Computed values

An O atom (bonded to 2 Hf at 1.95 to 1.99 Å and 1 W at 2.15 Å; 2.0 Å from the defect's centre; 2.2 Å into the monoclinic HfO2(010) from the electrode's outer plane) at an O vacancy (3.9 Å into the monoclinic HfO2(010) from the electrode's outer plane) in a stack of monoclinic HfO2(010) between W(110) electrodes with 5.6 more O per nm² was studied in LAK ΔSCF on r2SCAN geometries (remark: atoms' shifts narrowly missed their lab check; one small model of the interface; includes a wider rearrangement of the stack), where its ΔE_B(O 1s) relative to the same atom in the defect-free system equals 0.20 eV. An O atom (neighbours Ga at 1.99 Å (which has 5 O), In at 2.15 Å (5 O), In at 2.22 Å (6 O), In at 2.23 Å (5 O); 2.49 Å from the defect) at an O vacancy holding one H (charge +1; as H on metal; the missing O was bonded to 4 In; nearest metals In at 2.0 Å, In at 2.2 Å, In at 2.3 Å, In at 2.6 Å and In at 3.6 Å) in amorphous In-Ga mixed oxide with a molar In-to-Ga ratio of 2:1 was studied in HSE06 ΔSCF on r2SCAN geometries (remark: not checked against measurements; a learned potential made the glass; without the cell's charged background, about 0.2 eV higher per unit of positive charge), where its O 1s XPS binding energy shift vs. the mean over O atoms in the defect-free film equals 0.31 eV. C on O's site next to Lu on Hf's site in monoclinic HfO2 (space group P21/c) (charge +3, on the O site with 3 Hf at 2.04 to 2.14 Å, atom: O with 3 Hf at 2.13 to 2.25 Å and 1 Lu at 2.21 Å, 2.2 Å from the defect) was studied in r2SCAN ΔSCF (remark: such values missed their lab check), where its oxygen 1s core-electron binding energy minus its value at the same site in the defect-free lattice equals 0.79 eV, its O 1s core-level binding energy shift relative to the average over O sites in the perfect crystal equals 1.04 eV, its O 1s initial-state CLS vs. the equivalent site in defect-free bulk equals 0.78 eV and its final-state term of the O 1s CLS (referenced to the equivalent site in the defect-free bulk) equals 0.01 eV. Within r2SCAN ΔSCF, an O atom (neighbours Ga at 1.93 Å (which has 4 O), Zn at 1.99 Å (3 O), Zn at 2.01 Å (4 O), Zn at 2.03 Å (4 O); 2.59 Å from the defect) at an O vacancy holding one H (charge -1; as H on metal; the missing O was bonded to 2 In and 2 Zn; nearest metals Zn at 1.9 Å, In at 2.1 Å, Zn at 2.7 Å, In at 3.0 Å and Ga at 3.2 Å) in amorphous In-Ga-Zn-O (In:Ga:Zn = 1:1:2) (remark: not checked against measurements; a learned potential made the glass; metals trap two of the electrons, and in HSE06 such forms are almost never as stable as charge +1; without the cell's charged background, about 0.2 eV higher per unit of positive charge) is found to have an O 1s XPS binding energy shift vs. the mean over O atoms in the defect-free film of 0.91 eV. Within r2SCAN ΔSCF, an O atom (neighbours Zn at 1.99 Å (which has 4 O), Zn at 2.04 Å (4 O), In at 2.11 Å (4 O), In at 2.23 Å (6 O)) in amorphous In-Ga-Zn oxide (In:Ga:Zn = 2:1:1) (defect-free, quenched sample 8) (remark: not checked against measurements; a learned potential made the glass) is found to have an O 1s XPS binding energy shift vs. the mean over O atoms in the defect-free film of 0.61 eV.